Simulation summary

Mo10B4AsP in I422 was studied in SOGGA11, where its volume equals 13 Å³/atom.

The (100) face of tetragonal calcium silver tin sulfide CaAg2SnS4 in I-42m (film thickness 6.1 Å) was studied in PBEsol, where its electron affinity equals 3.8 eV.

A neutral indium vacancy (V(In)) (site 1 of 3) in rhombohedral indium gallium nitride In3Ga2N5 in R3m (30 atoms per supercell) was studied in PBEsol, where its net spin moment of the cell equals 2.937 μB and its largest spin moment on one atom equals 0.593 μB.

Hafnium at the titanium position (Hf(Ti)) (11-fold site) in trigonal titanium arsenide Ti2As in P31m (1 of 18 replaced) was studied in PBEsol, where its density of states within about 0.4 eV of the Fermi level equals 0.958 states/eV per atom.